Computed values

1. α-BaZrP₂O₈ (C2/m): r²SCAN incompressibility 61 GPa
2. Hg₅Lu (Cmmm): r²SCAN atomic volume 23.2 Å^3/atom
3. MnNbP (Pnma): r²SCAN incompressibility 183 GPa
4. Pt₃Sc₂Sr (P4/mmm): r²SCAN incompressibility 104 GPa
5. ordered Ta₀.₄Nb₀.₆ (Fmmm), interstitial hydrogen atom: r²SCAN binding energy of a single interstitial H atom 0.52 eV, partial atomic volume of a single added H atom 2.9 Å3, ΔM_tot of the cell on adding one H atom 0.00 Bohr magnetons
6. Al₂Te₂Se (Cc): r²SCAN ρ 4.20 g/cm3, energy above the convex hull of competing phases 24 meV per atom, cohesive energy 3.55 eV per atom
7. In2SnO5 (Pnma), (013) surface: r²SCAN surface energy γ 0.98 J/m²
8. TcIn₇Hg₁₆Ag₈Se₃₂ (P1): r2SCAN+rVV10 incompressibility 40 GPa